First-principles data

PBEsol predicts that tetragonal Pt$_6$SiSb (#123) has a volume of 15.5 Å³/atom.
r2SCAN predicts that tetragonal Pb$_3$CdSe$_4$ (#123) (ordered variant in P4/mmm) has a volume of 28.0 Å³/atom.